Simulation summary

At the r2SCAN meta-GGA level, a Pb-on-Ag substitution (site 1 of 5) in tetragonal Au3Ag12Cu in P4/mmm, tetragonal (1 in 24) shows an energy of substitution of 0.46 eV.
At the r2SCAN meta-GGA level, tetragonal Ti2NbSb in P4/mmm, tetragonal shows a ΔH_f of -0.40 eV atom⁻¹.
At the HISS level, Br substituting for I in a sheet of CaTlTeI (1 in 9) shows a calculated maximum bandgap in the neighbourhood of the Fermi energy of 3.179 eV and a calculated highest occupied to lowest unoccupied eigenvalue gap of 3.179 eV.
According to SCAN, orthorhombic Bi3Te4 in Cmmm, orthorhombic has a calculated band-gap energy of 0.00 eV.
According to N12, Nb2Fe in I4/mmm (remark: doubtful: it includes the strain energy of another functional's geometry) has a ΔH_f of 0.00 eV atom⁻¹.
At the DFT (PBEsol) level, neutral Ga on the P site (site 1 of 3) in orthorhombic ordered In0.6Ga0.4P in Imm2, orthorhombic (30-atom cell) (remark: doubtful) shows a net spin magnetization integrated over the cell of 0.333 μB and a largest on-site spin moment of 0.041 μB.
According to MVS, Be8S7O in Imm2 has an average electron effective mass of 0.63 mₑ.
According to r²SCAN+D3(BJ)-ATM, As substituting for S (site 3 of 5) in Mg3Cd3S5Te in Cm (1 in 15) (remark: doubtful) has a net spin magnetization integrated over the cell of 1 μB.